DFT results

| compound | space group | functional | remark | mixing enthalpy with respect to Pmn21 HfGeO₄ and Pmn21 ZrGeO₄ [meV atom⁻¹] |
|---|---|---|---|---|
| HfZrGe2O8 | Pm | DFT-PBE | doubtful: it includes the strain energy of another functional's geometry | -0.057 |